Crystal; Method; Remark; dTS(Si-Br), breaking bond [Å]; Imaginary frequency of the transition state (magnitude, rigid slab) [cm-1]; net Bader charge of the adsorbate at the transition state [e]; ZPVE correction to the forward barrier height [eV]
bond scission of adsorbed SiBrCH₃ that gives SiCH₃* and Br* on molybdenum (110); rev-vdW-DF2; the saddle is mainly another motion than the bond's breaking; 2.29; 15; -0.41; 0.00
splitting of adsorbed SiH₂Br into adsorbed SiH₂ and one bromine adatom on the silicon-terminated (210) face of HfSi (axis lengths b < c < a); rev-vdW-DF2; -; 2.90; 103; -0.82; -0.01